crystal  symmetry  experiment  functional  remark  result
BaAg(SO4)2  C2/m  -  DFT-r2SCAN  -  maximum local magnetic moment 0.45 μB; μ_0M_s 0.00 T; energy gain of the FM state over the most stable alternative spin configuration -33 meV per magnetic atom
NpPd7  Fm-3m  -  DFT-PBEsol  -  maximum local magnetic moment 2.78 μB; μ_0M_s 0.26 T; abs(P(E_F)) 80 %; energy gain of the FM state over the most stable alternative spin configuration 32 meV per magnetic atom
manganosite (manganese(II) oxide)  -  ordered moment = 5 μB (for Mn, neutron diffraction)  r2SCAN+rVV10  -  maximum local magnetic moment 4.16 μB; μ_0M_s 0.00 T; energy gain of the FM state over the most stable alternative spin configuration -123 meV per magnetic atom
GdAsTe  Pnma  -  DFT-r2SCAN  -  maximum local magnetic moment 7.05 μB; μ_0M_s 0.00 T; energy gain of the FM state over the most stable alternative spin configuration -6 meV per magnetic atom
Th3IrTe2  P4/mmm  -  r2SCAN+rVV10  the magnetic order is undecided  maximum local magnetic moment 0.22 μB; μ_0M_s 0.08 T; abs(P(E_F)) 19 %; energy gain of the FM state over the most stable alternative spin configuration 3 meV per magnetic atom
NaFe4As2  R-3m  -  DFT-r2SCAN  the magnetic order is undecided  maximum local magnetic moment 2.82 μB; μ_0M_s 0.00 T; abs(P(E_F)) 0.00 %; energy gain of the FM state over the most stable alternative spin configuration -2 meV per magnetic atom
Nd2N  R-3m  -  rev-vdW-DF2  4f moments left out; the magnetic order is undecided  maximum local magnetic moment 0.07 μB; μ_0M_s 0.11 T; abs(P(E_F)) 16 %
Cs3(O2)2  Fdd2  -  r2SCAN+rVV10  the magnetic order is undecided  maximum local magnetic moment 0.19 μB; μ_0M_s 0.07 T; energy gain of the FM state over the most stable alternative spin configuration 2 meV per magnetic atom